Calculated properties

compound	symmetry	case	theory	remark	result
SiH₂ on clean Ru(0001)	-	coverage 0.99 per nm², reacted: split into SiH (on Ru) and H (on Ru), 1 Si-H bond opened	rev-vdW-DF2	the same calculation in r2SCAN+rVV10 missed its lab check; other products may be lower	reactive chemisorption energy, gas-phase reference (negative = exothermic) -4.80 eV
zb-ZnO:Mg with Mg on 66.7% of cation sites	-	stress-free, one quasi-random Mg32Zn16O48 cell	GGA-PBEsol	not checked against measurements	energy difference from the wurtzite phase, E − E_wurtzite 42.2 meV per formula unit
single In interstitial in amorphous SiOₓ, x = 1.5	-	mean over cells' lowest sites	r2SCAN+rVV10 on r2SCAN geometries	not checked against measurements; the glass is a bond-switching model	(+/0) defect level above the top of the valence band 2.03 eV
gas-phase oxidative addition of SiH₂Cl₂ to PtCl₂(CO)₂ to form Pt(SiH₂Cl)Cl₃(CO)₂	-	-	ωB97X-D3(BJ)	-	Hirshfeld (stockholder) charge of platinum in the product 0.39 e
InGaZnO₄ in the amorphous phase	-	O atom (bonded to 2 In and 1 Ga at 1.84 to 2.11 Å), defect-free, quenched sample 4	r2SCAN with semicore states	such values missed their lab check; a learned potential made the glass	oxygen-17 quadrupolar coupling C_Q 5.47 MHz
gas-phase reaction Ru(CH2CHCHCH2)(CO)3 → Ru(CO)3 + CH2CHCHCH2	-	-	ωB97M-V//PBE0-D3(BJ)	not checked against measurements	ΔH_rxn at 298 K 273.9 kJ/mol
interstitial H in amorphous In-Zn-O with an In/Zn atomic ratio of 1/5	-	mean over samples	r²SCAN	a learned potential made the glass; not checked against measurements; the RPA puts such levels lower in energy	+1/-1 charge-state transition level measured downward from the CBM (each charge at its preferred site, non-hydride configurations excluded at -1) -1.09 eV
cobalt aluminide	#221	isolated [110] nanowire with a diameter of 0.66 nm, made, 12 atoms per repeat, as Al6Co6	r2SCAN on rescaled PBEsol geometries	-	DOS at EF 0.429 states/(eV atom)
polar orthorhombic (Pca21) Hf₀.₅Zr₀.₅O₂ with Ta on 3.12% of the cation sites and N on 1.56% of the anion sites	-	stress-free, one quasi-random Zr16Hf15TaO63N cell, uniform polarization reversal through the tetragonal structure	r2SCAN+rVV10	-	volume per cation site at the transition state 33.53 Å³; computed VBM–CBM gap (at the transition state) 4.27 eV
aqueous oxidation of the Si-Si bond of Si(SiH3)(PH2)(OH)-SiH3 (a cluster model of silicon with phosphorus) by HO2⁻	-	3 further explicit waters, etchant at 1 mol/L, multistep oxidation	ωB97M-V/SMD//B3LYP-D4	this method missed its lab check	gas-phase electronic contribution to the activation free energy at 25 °C -5.2 kJ/mol; contribution of implicit solvation to the free energy of activation at 25 °C 32.8 kJ/mol; zero-point component ΔE_ZPE of the Gibbs activation energy at 25 °C 0.6 kJ/mol; thermal enthalpy contribution to the Gibbs free energy of activation at 25 °C -3.8 kJ/mol; activation entropy term −TΔS‡ at 25 °C 11.9 kJ/mol
isolated slab with 8 metal-atom layers built from bulk P21/c Hf₀.₅Zr₀.₅O₂ in the (110) orientation	-	Hf and Zr in alternate planes, with 3 H2O taken up on each face per 38 Å² cell	LDA on r2SCAN+rVV10 geometries	not checked against measurements	relative energy (references: bulk monoclinic P21/c and free H₂O, 0 K) -192.6 meV per cation; total energy of the corresponding bulk phase relative to the bulk m-phase (P21/c) 0.3 meV per cation
reaction MoH(EtCp)2* → Mo(EtCp)2* + H* on Mo(110)	-	-	r2SCAN+rVV10//rev-vdW-DF2	the same calculation in rev-vdW-DF2 missed its lab check	forward barrier Ea,fwd, referenced to the adsorbed reactant 0.16 eV